First-principles data

Cu2WS4, sheet, +4% uniaxial strain in its plane, at right angles to a shortest lattice vector by hybrid DFT (HSE06) -> calculated smallest direct gap 2.841 eV
orthorhombic ZrSi2O6 in C222, orthorhombic by DFT-PBE -> lattice constant a 5.211 Å, lattice constant b 9.974 Å, lattice constant c 6.042 Å, density 2.574 g/cm³, mean distance to the nearest neighbour 1.667 Å
zinc-blende ZnO, +3% (111) biaxial strain, out-of-plane dimension fixed by DFT-PBEsol -> hole mass (harmonic mean over directions) 0.314 m_e, energy relative to the unstrained cell 20.15 meV/atom, mean in-plane stress, positive in tension 8.864 GPa [measured: unstrained ZnO (wurtzite, P63mc): hole mass 0.59 m_e]
rhombohedral GeGa2S4 in R-3m, rhombohedral, under an applied pressure of 2 GPa by rev-vdW-DF2 -> volume 18 Å³ per atom